First-principles data

According to rigid-ion Morse (force field), SnGe2O6 [C2] has a Debye characteristic temperature from elastic data of 239.6 K.
According to MACE-MPA-0+D3(BJ) (machine-learned potential), ordered CsPbBr1.5Cl1.5 [Fmmm] has a Debye characteristic temperature from elastic data of 145.7 K.
According to SevenNet-l3i5 (machine-learned potential), Cd2TiSnO6 [R3] has a Debye characteristic temperature from elastic data of 357.0 K.
According to PET-OMat-S (machine-learned potential), HfVO4 [Pmc2_1] has a Debye characteristic temperature from elastic data of 296.6 K.